Computed values

lanthanum magnesium molybdenum oxide La2MgMoO6 (space group P21/c) by DFT (r2SCAN) -> shear modulus 68 GPa, Young's modulus 178 GPa